DFT results

With r2SCAN+rVV10, we obtain for BeTe (P63mc) a ρ of 5.04 g cm⁻³, an energy above the lowest-energy combination of other phases of -457 meV per atom and a cohesive energy of 3.64 eV atom⁻¹. As measured, BeTe (F-43m) has a density of 5.09 g/cm³ and a cohesive energy of 661 kJ/mol (heats of formation).